| Crystal | Case | Functional | Shortest bond length from Ni to the ligand's ring N [Å] | Longest bond length from Ni to the ligand's ring N [Å] | Shortest Ni–O(aqua) bond length [angstrom] | Longest Ni–water bond distance [angstrom] |
|---|---|---|---|---|---|---|
| monocation [Ni(C₂H₂N₃)(C₂H₃N₃)(H₂O)₄]⁺ in water solution | octahedral, triplet, ligand bound by 2 ring N, protonated at ring N; ligand, in any protonation state: 1,2,4-triazole | B3LYP-D4/C-PCM with no outer waters | 2.030 | 2.057 | 2.126 | 2.136 |